DFT results

Task: estimate the transition-state theory on rev-vdW-DF2//r2SCAN+rVV10 result for tetrakis(dimethylamido)zirconium adsorbed on a full inhibitor layer of butanethiol (bound by BuSH → C4H9* + S* + ½ H2; 2.7 per nm²), less one molecule per cell, on clean W(110) (1.48 nm² cell) (remark: not checked against measurements; its electronic state is in doubt; with estimated vibrations).
Answer: Arrhenius activation energy Ea,des for desorption of the intact molecule, T = 250 °C 0.83 eV, log10 k_des (k_des in s⁻¹) for desorption of the intact molecule at 150 °C 9.0, log10 k_des (k_des in s⁻¹) for desorption of the intact molecule at 250 °C 11.0 and log10 k_des (k_des in s⁻¹) for desorption of the intact molecule at 350 °C 12.2

Q: What does transition-state theory on ωB97M-V//r2SCAN+rVV10 give for tricarbonyl(1,3-cyclohexadiene)ruthenium adsorbed on a full inhibitor layer of acetic acid (bound by AcOH + OH* → C2H3O2* + H2O; 3.4 per nm²) on a-SiO2 slab with 4.1 surface OH per nm² (1.45 nm² cell) (remark: not checked against measurements; one patch of a glass that a learned potential made; the slab has a lower form; with estimated vibrations)?
A: The Arrhenius activation energy Ea,des for desorption of the intact molecule, T = 250 °C is 0.69 eV, the log10 k_des (k_des in s⁻¹) for desorption of the intact molecule at 150 °C is 9.8, the log10 k_des (k_des in s⁻¹) for desorption of the intact molecule at 250 °C is 11.4 and the log10 k_des (k_des in s⁻¹) for desorption of the intact molecule at 350 °C is 12.5.

Task: estimate the transition-state theory on rev-vdW-DF2//r2SCAN+rVV10 result for bis(cyclopentadienyl)ruthenium adsorbed on a full inhibitor layer of 3-hexyne (bound by hexyne → C6H9* + ½ H2; 2.8 per nm²), less one molecule per cell, on TiN(100) (clean surface) (1.78 nm² cell) (remark: not checked against measurements; with estimated vibrations).
Answer: Arrhenius activation energy Ea,des for desorption of the intact molecule, T = 250 °C 0.66 eV, log10 k_des (k_des in s⁻¹) for desorption of the intact molecule at 150 °C 8.4, log10 k_des (k_des in s⁻¹) for desorption of the intact molecule at 250 °C 9.9 and log10 k_des (k_des in s⁻¹) for desorption of the intact molecule at 350 °C 10.9

Q: What does transition-state theory on optB88-vdW//r2SCAN+rVV10 give for tetrakis(ethylmethylamido)hafnium adsorbed on a full inhibitor layer of acetylacetone (enol) (bound by Hacac → C5H7O2* + ½ H2; 2.5 per nm²), less one molecule per cell, on clean Ru(0001) (1.57 nm² cell) (remark: not checked against measurements; with estimated vibrations)?
A: The Arrhenius activation energy Ea,des for desorption of the intact molecule, T = 250 °C is 1.35 eV, the log10 k_des (k_des in s⁻¹) for desorption of the intact molecule at 150 °C is 4.4, the log10 k_des (k_des in s⁻¹) for desorption of the intact molecule at 250 °C is 7.5 and the log10 k_des (k_des in s⁻¹) for desorption of the intact molecule at 350 °C is 9.5.

Task: estimate the transition-state theory on r2SCAN+rVV10 result for MoO2Cl2 adsorbed on a full inhibitor layer of hexamethyldisilazane (bound by SiMe3(NHSiMe3) + H* → SiC3H9* + SiC3H11N; 2.7 per nm²), less one molecule per cell, on a-Al2O3 slab with 7.2 surface OH per nm² (1.11 nm² cell) (remark: not checked against measurements; one patch of a glass that a learned potential made; the slab has a lower form; with estimated vibrations).
Answer: Arrhenius activation energy Ea,des for desorption of the intact molecule, T = 400 °C 1.24 eV, log10 of the prefactor of molecular desorption in s⁻¹ at 400 °C 17.8, log10 k_des (k_des in s⁻¹) for desorption of the intact molecule at 250 °C 5.8, log10 k_des (k_des in s⁻¹) for desorption of the intact molecule at 400 °C 8.5 and log10 k_des (k_des in s⁻¹) for desorption of the intact molecule at 550 °C 10.2

Task: estimate the transition-state theory on r2SCAN+rVV10 result for 3-hexyne adsorbed on amorphous WO3 slab with a surface OH density of 4.1 per nm², modeling the native oxide on tungsten (1.46 nm² cell) (remark: not checked against measurements; one patch of a glass that a learned potential made).
Answer: Arrhenius activation energy Ea,des for desorption of the intact molecule, T = 250 °C 0.79 eV, log10 of the prefactor of molecular desorption in s⁻¹ at 250 °C 16.9, log10 k_des (k_des in s⁻¹) for desorption of the intact molecule at 150 °C 7.5, log10 k_des (k_des in s⁻¹) for desorption of the intact molecule at 250 °C 9.3, log10 k_des (k_des in s⁻¹) for desorption of the intact molecule at 350 °C 10.5 and log10 k_des (k_des in s⁻¹) for desorption of the intact molecule at 450 °C 11.4

Task: estimate the transition-state theory on HSE06-D3(BJ)//r2SCAN+rVV10 result for dicarbonyl(cyclopentadienyl)cobalt adsorbed on model native oxide of Cu: Cu2O(100), bridging OH coverage 5.6 per nm² (1.43 nm² cell) (remark: not checked against measurements).
Answer: Arrhenius activation energy Ea,des for desorption of the intact molecule, T = 250 °C 0.75 eV, log10 k_des (k_des in s⁻¹) for desorption of the intact molecule at 150 °C 8.2, log10 k_des (k_des in s⁻¹) for desorption of the intact molecule at 250 °C 10.0, log10 k_des (k_des in s⁻¹) for desorption of the intact molecule at 350 °C 11.1 and log10 k_des (k_des in s⁻¹) for desorption of the intact molecule at 450 °C 11.9

Task: estimate the transition-state theory on rev-vdW-DF2//r2SCAN+rVV10 result for MoCl5 adsorbed on a full inhibitor layer of N,N-dimethylaniline (bound by PhNMe2 → C8H10N* + ½ H2; 2.0 per nm²) on clean Mo(110) (1.54 nm² cell) (remark: not checked against measurements; with estimated vibrations).
Answer: Arrhenius activation energy Ea,des for desorption of the intact molecule, T = 400 °C 2.23 eV, log10 k_des (k_des in s⁻¹) for desorption of the intact molecule at 250 °C -3.4, log10 k_des (k_des in s⁻¹) for desorption of the intact molecule at 400 °C 1.4 and log10 k_des (k_des in s⁻¹) for desorption of the intact molecule at 550 °C 4.4

Task: estimate the transition-state theory on r2SCAN+rVV10 result for tricarbonyl(trimethylenemethane)ruthenium adsorbed on a full inhibitor layer of bis(dimethylamino)dimethylsilane (bound by SiMe2(NMe2)2 → SiC4H12N* + C2H6N*; 1.3 per nm²) on clean C54-TiSi2(001) surface (1.57 nm² cell) (remark: not checked against measurements; the slab has a lower form; with estimated vibrations).
Answer: Arrhenius activation energy Ea,des for desorption of the intact molecule, T = 250 °C 1.11 eV, log10 of the prefactor of molecular desorption in s⁻¹ at 250 °C 19.2, log10 k_des (k_des in s⁻¹) for desorption of the intact molecule at 150 °C 5.9, log10 k_des (k_des in s⁻¹) for desorption of the intact molecule at 250 °C 8.5 and log10 k_des (k_des in s⁻¹) for desorption of the intact molecule at 350 °C 10.2

Task: estimate the transition-state theory on optB88-vdW//r2SCAN+rVV10 result for MoO2Br2 adsorbed on amorphous HfO2 with 6.7 OH per nm² (1.19 nm² cell) (remark: not checked against measurements; one patch of a glass that a learned potential made).
Answer: Arrhenius activation energy Ea,des for desorption of the intact molecule, T = 250 °C 1.65 eV, log10 k_des (k_des in s⁻¹) for desorption of the intact molecule at 150 °C -1.3, log10 k_des (k_des in s⁻¹) for desorption of the intact molecule at 250 °C 2.4, log10 k_des (k_des in s⁻¹) for desorption of the intact molecule at 350 °C 5.0 and log10 k_des (k_des in s⁻¹) for desorption of the intact molecule at 450 °C 6.8

Q: What does transition-state theory on optB88-vdW//r2SCAN+rVV10 give for MoO2Cl2 adsorbed on a full inhibitor layer of aniline (bound by aniline + OH* → C6H6N* + H2O; 2.7 per nm²), less one molecule per cell, on a-TiO2 slab with 4.1 surface OH per nm² (1.46 nm² cell) (remark: not checked against measurements; one patch of a glass that a learned potential made; with estimated vibrations)?
A: The Arrhenius activation energy Ea,des for desorption of the intact molecule, T = 400 °C is 1.43 eV, the log10 k_des (k_des in s⁻¹) for desorption of the intact molecule at 250 °C is 4.1, the log10 k_des (k_des in s⁻¹) for desorption of the intact molecule at 400 °C is 7.2 and the log10 k_des (k_des in s⁻¹) for desorption of the intact molecule at 550 °C is 9.1.

Task: estimate the transition-state theory on ωB97M-V//r2SCAN+rVV10 result for 3-hexyne adsorbed on β-Si3N4(0001) with mixed OH/NH termination (6.0 and 6.0 groups per nm², respectively) (1.50 nm² cell) (remark: not checked against measurements; the slab has a lower form).
Answer: Arrhenius activation energy Ea,des for desorption of the intact molecule, T = 250 °C 0.58 eV, log10 k_des (k_des in s⁻¹) for desorption of the intact molecule at 150 °C 10.0, log10 k_des (k_des in s⁻¹) for desorption of the intact molecule at 250 °C 11.3, log10 k_des (k_des in s⁻¹) for desorption of the intact molecule at 350 °C 12.2 and log10 k_des (k_des in s⁻¹) for desorption of the intact molecule at 450 °C 12.8

Q: What does transition-state theory on rev-vdW-DF2//r2SCAN+rVV10 give for bis(ethylcyclopentadienyl)ruthenium adsorbed on a full inhibitor layer of trimethoxy(propyl)silane (bound by Si(nPr)(OMe)3 + H* → SiC5H13O2* + CH4O; 1.6 per nm²) on a-Ta2O5 slab with 4.7 surface OH per nm² (1.27 nm² cell) (remark: not checked against measurements; one patch of a glass that a learned potential made; the slab has a lower form; with estimated vibrations)?
A: The Arrhenius activation energy Ea,des for desorption of the intact molecule, T = 250 °C is 0.73 eV, the log10 k_des (k_des in s⁻¹) for desorption of the intact molecule at 150 °C is 9.5, the log10 k_des (k_des in s⁻¹) for desorption of the intact molecule at 250 °C is 11.2 and the log10 k_des (k_des in s⁻¹) for desorption of the intact molecule at 350 °C is 12.3.

Task: estimate the transition-state theory on r2SCAN+rVV10 result for tetrakis(dimethylamido)hafnium adsorbed on a full inhibitor layer of aniline (bound by aniline → C6H6N* + ½ H2; 4.3 per nm²) on NiAl(110) (clean surface) (0.92 nm² cell) (remark: not checked against measurements; with estimated vibrations).
Answer: Arrhenius activation energy Ea,des for desorption of the intact molecule, T = 250 °C 0.66 eV, log10 of the prefactor of molecular desorption in s⁻¹ at 250 °C 19.1, log10 k_des (k_des in s⁻¹) for desorption of the intact molecule at 150 °C 11.2 and log10 k_des (k_des in s⁻¹) for desorption of the intact molecule at 250 °C 12.8

Q: What does transition-state theory on r2SCAN+rVV10 give for butylphosphonic acid adsorbed on hydroxylated monoclinic ZrO2(-111), with 4.5 bridging OH per nm² (1.33 nm² cell) (remark: not checked against measurements; includes a rearrangement of the surface)?
A: The Arrhenius activation energy Ea,des for desorption of the intact molecule, T = 250 °C is 2.46 eV, the log10 of the prefactor of molecular desorption in s⁻¹ at 250 °C is 20.4, the log10 k_des (k_des in s⁻¹) for desorption of the intact molecule at 150 °C is -8.8, the log10 k_des (k_des in s⁻¹) for desorption of the intact molecule at 250 °C is -3.2, the log10 k_des (k_des in s⁻¹) for desorption of the intact molecule at 350 °C is 0.6 and the log10 k_des (k_des in s⁻¹) for desorption of the intact molecule at 450 °C is 3.3.